Calculated properties

Calculations on atomic Br adsorbed on Si-terminated Mo3Si(110) precovered with 11.8 Si per nm² (cell cross-section 1.35 nm^2) with rev-vdW-DF2 (remark: the surface itself rearranges) yield a shortest adsorbate-to-substrate Br–Si bond distance of 2.27 Å.